1. GdCu16Cd8Sn7Te23S8I in P1: r2SCAN+rVV10 volumetric mass density 5.90 g/cm³, energy relative to competing phases 68 meV per atom, cohesion energy 3.29 eV atom⁻¹
2. In2SiF6 in Fm-3m, (111) surface: r2SCAN+rVV10 VBM depth below vacuum 6.62 eV
3. chromium silicide (Cr2Si) in I4/mcm, (312) surface: DFT-r2SCAN E_vac − EF 4.38 eV
4. cesium titanium zinc antimonide (CsTi2ZnSb5) in Cmmm: r2SCAN+rVV10 V/N 28.5 Å^3/atom
5. CsMgPO4 in Pnma, (101) surface: DFT-r2SCAN VBM depth below vacuum 4.93 eV
6. NiAs2O6 in P-31m, (10-12) surface, on: cation: r2SCAN+U Ead of H2O on a metal(loid) cation -1.26 eV, Ead of NH3 on a metal(loid) cation -1.62 eV, cation-site adsorption energy of H2O relative to that of NH3 0.36 eV
7. BaSn2Bi in R-3m, (11-20) surface: r2SCAN+rVV10 surface energy γ 0.59 J/m2
8. Ni13Pd2 in P-1, (21-3) surface: RPBE ΔE_ads of undissociated O2 at the RPBE level -1.58 eV
9. yttrium scandium oxide (YScO3) in P63cm: DFT-r2SCAN modulus of elasticity in shear 76 GPa, modulus of elasticity in tension 197 GPa
10. HgZnGa3As3Se2 in Cm: DFT-r2SCAN bulk modulus 65 GPa
11. ZnBeAsN3 in Cc: DFT-HSE06 theoretical Eg^dir 4.36 eV, theoretical fundamental gap including spin–orbit effects 4.36 eV, volumetric mass density 5.35 g/cm³, energy relative to competing phases 102 meV per atom
12. neodymium samarium gallium oxide (NdSmGa2O6) in P21/m: DFT-r2SCAN volumetric mass density 7.68 g/cm³, energy relative to competing phases 8 meV per atom